DFT results

CaScAlSiO6 (P2_1/c); diffusion Monte Carlo on cohesion (with LDA's fixed nodes); cohesive energy by diffusion Monte Carlo: 6.56 eV per atom